Computed values

| crystal | space group | system | functional | remark | result |
|---|---|---|---|---|---|
| orthorhombic VTiW2O8 | Immm | - | GGA-PBE | not the ground state | a 5.761 angstrom; b-axis length 6.646 angstrom; lattice constant c 6.859 angstrom; ρ 7.517 g cm⁻³; mean nearest-neighbour distance 1.965 angstrom; distance from vanadium to the closest atom in its first coordination shell 1.926 angstrom |
| trigonal Zn2CdMgO4 | P3m1 | -3% axial strain along [1-100] at fixed cross-section | GGA-PBEsol | - | directional harmonic mean hole mass ⟨1/mh*⟩⁻¹ 0.478 m0; strain-induced change in total energy 6.531 meV atom⁻¹; uniaxial stress (+ tensile, − compressive) -5.137 GPa |